Computed values

When CuNiRu in P3m1, no. 156 is calculated with DFT (PBEsol), the volume is 11.9 Å³/atom.
We ran WC on BiSbSe3 in C2 (remark: doubtful: the gap is so narrow that the bands may be inverted) and found that its effective mass of electrons is 0.14 m_e.
When NaO3F in P2_13, no. 198 is calculated with DFT (PBEsol) (remark: without LO-TO splitting), the top zone-centre optical mode is 1094 cm⁻¹.
We ran optB88-vdW on NbMnLiO4 in Imma, no. 74 (remark: not the ground state) and found that its electronic density of states near the Fermi level (within about 0.4 eV) is 0.352 states/eV per atom, its spin polarization near the Fermi level is -4.81 % and its largest atomic spin magnetic moment is 3.454 Bohr magnetons.
We ran DFT (PBE) on CrAuTe2 in P-3m1, no. 164 and found that its unit-cell parameter a is 4.332 Å, its cell length c is 5.874 Å, its mass per unit volume is 8.772 g cm⁻³ and its nearest-neighbor distance averaged over all atoms is 2.845 Å.
When CdCaGe in P-62m, no. 189 is calculated with PET-OMAD-S (machine-learned potential), the E_form is -0.54 eV/atom.
When sphalerite (ZnS) (+0.75% equibiaxial strain in (110)) is calculated with Stillinger-Weber (force field), the strain-induced change in total energy is 0.661 meV per atom and the average in-plane stress (tensile positive) is 0.671 GPa.
We ran PET-MAD-S 1.6 (machine-learned potential) on ordered Hf0.4Ti0.6N in I4/mmm, no. 139 ([100] axis strained uniaxially by +1.5%) and found that its volume is 10.6 Å³/atom.